{"compound": "rutile TiO2 with 1 C for Ti in 8 formula units", "system": "stress-free, space group Cm", "method": "DFT (PBEsol)", "remark": "not checked against measurements", "lowest Γ-point optical phonon frequency (24-atom cell, no LO-TO splitting) [cm⁻¹]": 93, "Gamma-point frequency of the top optical branch (24-atom cell, nonanalytic term omitted) [cm⁻¹]": 1368}